HfZrN₂ (P6̄m2), Ta substituting for Hf (TaHf), dopant: Ta, 12.5%; MVS; D(E) averaged from about 0.4 eV below to about 0.4 eV above E_F 0.252 states/eV per atom
Be₂SnGeP₄ (I4̄), Si substituting for Ge (SiGe), 1 out of 4; PBEsol; calculated largest spacing between adjacent energy levels near the Fermi level 0.822 eV; calculated E_LUMO − E_HOMO 0.822 eV
MgAgF4 (P21/c), neutral H interstitial, 24-atom cell; r2SCAN; D(E) averaged from about 0.4 eV below to about 0.4 eV above E_F 0.283 states/eV per atom
SrZn2O3 (Immm), Hg substituting for Zn, 1 in 18; PBEsol0+SOC; calculated largest spacing between adjacent energy levels near the Fermi level 3.280 eV; calculated E_LUMO − E_HOMO 3.280 eV